Calculated properties

Q: What does rev-vdW-DF2//r²SCAN+rVV10 give for the etch step F(g) → F (on its neighbour Si), with the surface's Si-Si parted (the first reaction of F• near the Si-Si back bond of (*Ge)(*Si)SiF2; once the site has reacted with 1 F2; Ge in place of one of the site's Si neighbours) on Si(100)-(2×1), with one F on each dimer atom (1.18 nm² cell) (remark: not checked against measurements)?
A: The reaction energy with the separated reactants as the zero of energy is -3.36 eV.

Q: What does transition-state theory on RPBE with r²SCAN+rVV10's prefactor give for the In monomer at an A step (square microfacet) on Os(0001) (remark: the same calculation in r2SCAN+rVV10 missed its lab check on barriers; only a scale, as the barrier is under 3 kT)?
A: The hopping rate per path for step descent at 400 °C is 4.8e+10 s⁻¹.

Q: What does r2SCAN give for substitutional C on the Si sublattice at the Σ5 (310)/[001] STGB in fluorite NiSi2 (one solute atom per 0.92 nm²) (remark: not checked against measurements)?
A: The segregation energy from its most stable form, off the lattice sites beside an empty Si site, in bulk NiSi2 (negative if bound) (most stable site) is -2.12 eV.

Task: estimate the r²SCAN with HSE06 band edges result for calcium at the silicon position (CaSi) in ZrSiO4 (zirconium orthosilicate) (space group I4_1/amd, No. 141) (remark: a charge may not be stable; the host's gap may be too narrow; the carriers probably lie mostly on the host's atoms).
Answer: (+3/+2) thermodynamic transition level above the valence band edge 0.86 eV, (+3/+2) thermodynamic transition level below the conduction band edge 5.59 eV, (+2/+1) thermodynamic transition level above the valence band edge 1.02 eV and (+2/+1) thermodynamic transition level below the conduction band edge 5.43 eV

Task: estimate the r2SCAN result for an O atom (neighbours Zn at 1.89 Å (which has 4 O), Zn at 1.92 Å (4 O), Zn at 2.00 Å (4 O), Zn at 2.13 Å (3 O); 3.31 Å from the defect) at an O vacancy (charge 0; the missing O was bonded to 1 Ga and 2 Zn; nearest metals Zn at 1.6 Å, Zn at 1.6 Å, Ga at 1.6 Å, Zn at 3.3 Å and Zn at 3.4 Å) in amorphous Ga-Zn oxide (Ga:Zn = 1:2) (remark: such values missed their lab check; a learned potential made the glass; the sign means little, as η is near 1).
Answer: NQCC C_Q for ¹⁷O -1.29 MHz and quadrupolar asymmetry 0.93

Task: estimate the PBE0-D3(BJ)//ωB97X-D3(BJ) result for the gas-phase ligand-exchange reaction ScBr3 + TiCl4 → ScBr2Cl + TiBrCl3 (remark: not checked against measurements).
Answer: molar reaction enthalpy Δ_rH at T = 298 K 0.4 kJ mol⁻¹

Task: estimate the CCSD(T) with measured sublimation enthalpies result for the reaction WCl6(g) + 6 SiH(CH3)3(g) → W(s) + 6 SiCl(CH3)3(g) + 3 H2(g).
Answer: enthalpy change of the reaction at 298 K -6.37 eV

Task: estimate the LAK on r²SCAN geometries result for an O atom (bonded to 3 In and 1 Ga; 3.80 Å from the defect) at interstitial H (charge -1; as H on metal; nearest metals Zn at 1.6 Å, In at 2.0 Å, In at 2.7 Å, Ga at 3.1 Å and In at 3.4 Å) in amorphous oxide with a metal composition of In:Ga:Zn = 3:1:1 (remark: such values missed their lab check; a learned potential made the glass; usually not the lowest form at this charge).
Answer: NQCC C_Q for ¹⁷O 2.12 MHz

Q: What does HSE06 give for aluminum ad-atom on a free-standing SnO sheet one layer thick (remark: the same atoms are lower as another defect; depends on the cell's size; not checked against measurements)?
A: The formation energy of the neutral defect relative to bulk fcc Al is 1.12 eV.

Task: estimate the CCSD(T)//ωB97X-D3(BJ) result for the gas-phase ion-pair formation e⁻ + MoCl(NCMe)2 → Mo(NCMe)2⁺ (rearranged) + Cl⁻ + e⁻ (NCMe: acetonitrile) (remark: not checked against measurements; some of this molecule's thresholds have a large triples correction).
Answer: reaction threshold energy from thermochemistry at 0 K 6.45 eV

Task: estimate the PBE0-D3(BJ)//ωB97X-D3(BJ) result for the gas-phase dissociative ionization e⁻ + Fe(CO)3(NCMe) → Fe(CO)2(NCMe)⁺ (rearranged) + CO + 2 e⁻ (NCMe: acetonitrile) (remark: not checked against measurements).
Answer: reaction threshold energy from thermochemistry at 0 K 7.32 eV

Q: What does r²SCAN on r²SCAN+rVV10 geometries give for a C atom (bonded to 3 F and C; C-F 1.33 to 1.37 Å, C-C 1.52 Å) of intact adsorbed hexafluoroacetylacetone (enol) on fluorine-terminated m-HfO2(001) with a bridging F density of 7.6 nm⁻² (coverage 0.95 per nm²) (remark: one of several forms of this termination; the surface is metastable, as it has a lower form; at best metastable, as a reacted form is lower)?
A: The C Bader charge (ground state) is 1.83 e, the Bader charge on C in the core-hole state, including the charge of the hole is 0.87 e and the extra electrons in the adsorbate's Bader volumes with the core hole relative to the ground state (overestimate of charge transfer) is 0.15.

Q: What does ωB97X-D3(BJ) give for the reactant complex (RC) of the protolysis BBr(OH)2(g) + H2O(g) → B(OH)3(g) + HBr(g) (singlet)?
A: The B–Br distance (bond broken in the reaction) is 1.96 Å, the B-Br MBO (bond broken on reaction) is 1.14, the H–O distance (bond broken in the reaction) is 0.97 Å, the H-O MBO (bond broken on reaction) is 0.97, the B-O internuclear distance for the bond formed in going from reactants to products is 3.43 Å and the Mayer bond order of the B–O bond formed in the reaction is 0.00.

Q: What does a mean-field microkinetic model on RPBE//rev-vdW-DF2 (worse than guessing on published processes) give for thermal ALD of HfSi on HfSi(210) with Si termination (lattice axes b < c < a), Hf(N(CH3)2)4 then SiH4 (doses: 10 Pa for 2 s then 100 Pa for 10 s, with 5 s purges) (remark: this model missed its lab check; growth from the precursor alone may be false; the model has no sink for the precursor's carbon, so any that stays limits growth; saturation is unsure, as dense layers rebuild the surface; no growth of HfSi; that may be false, as this functional puts deposition too far uphill)?
A: The net Hf gain per ALD cycle at a substrate temperature of 100 °C is 0.00 atoms/nm², the net Si gain per ALD cycle at a substrate temperature of 100 °C is 0.00 atoms/nm², the net Hf gain per ALD cycle at a substrate temperature of 200 °C is 0.00 atoms/nm², the net Si gain per ALD cycle at a substrate temperature of 200 °C is 0.00 atoms/nm², the net Hf gain per ALD cycle at a substrate temperature of 300 °C is 0.00 atoms/nm² and the net Si gain per ALD cycle at a substrate temperature of 300 °C is 0.00 atoms/nm².

Task: estimate the PBEsol ΔSCF on r²SCAN+rVV10 geometries result for an O atom (in C2H6InO3; bonded to H and O; donating an H bond to O) of the adsorbed product of the step O-InMe2* + O3 → O-InMe(CH2-OOOH)* (earlier: InMe3 binds at O-H and loses Me as CH4) on hydroxylated bixbyite In2O3(111), with 3.4 bridging OH per nm² (coverage 0.56 per nm²) (remark: its lab check passed, but had no case like this; the product may have lower forms; less sure, as electrons probably drifted into a level that the hole pulls down).
Answer: O 1s binding energy (referenced to the vacuum level of the adsorbate-free surface, calibrated to one measured line) 537.45 eV and XPS chemical shift of O 1s from the substrate component 3.39 eV

Q: What does HSE06 give for nitrogen at the oxygen position paired with chlorine at the oxygen position (NO–ClO) in monoclinic zirconium oxide (charge +1, spin 1/2, on the O site with 3 Zr at a mean 2.09 Å and the O site with 3 Zr at a mean 2.09 Å, about C1 symmetry, nucleus: Zr with 5 O at 2.04 to 2.24 Å, 1 N at 2.16 Å and 1 Cl at 2.63 Å, 2.16 Å from the atom with the most spin) (remark: this charge is never the stable one; the isotropic part lacks core polarization)?
A: The axial hyperfine parameter b of ⁹¹Zr (defined by A∥ = a + 2b) is -0.77 MHz.